We ran harmonic transition-state theory on r²SCAN+rVV10//rev-vdW-DF2 on the reaction CH3NCH* + O* → CH3NC* + OH* on Mo(111) (remark: the same calculation in rev-vdW-DF2 missed its lab check on barriers) and found that its log₁₀(k_1/s⁻¹), forward step, per site with θ = 1 for each adsorbed reactant, T = 200 °C is 4.5, its log₁₀(k_1/s⁻¹), forward step, per site with θ = 1 for each adsorbed reactant, T = 300 °C is 5.9, its log₁₀(k_1/s⁻¹), forward step, per site with θ = 1 for each adsorbed reactant, T = 400 °C is 6.9 and its log10 of the reverse reaction rate per site in s⁻¹ at unit coverages and 300 °C is 7.8. We ran HSE06 ΔSCF on r²SCAN geometries on an In atom (neighbours O at 2.08, 2.18, 2.19 and 2.22 Å; H at 1.76 Å; nearest metal In at 3.30 Å; 1.76 Å from the defect) at interstitial H (charge -1; as H on metal; nearest metals In at 1.8 Å, In at 2.0 Å, Ga at 2.8 Å, In at 3.1 Å and Zn at 3.2 Å) in amorphous In-Ga-Zn oxide (In:Ga:Zn = 2:2:1) (remark: not checked against measurements; a learned potential made the glass; usually not the lowest form at this charge; without the cell's charged background, about 0.2 eV higher per unit of positive charge) and found that its In 3d XPS binding energy shift vs. the mean over In atoms in the defect-free film is 0.01 eV.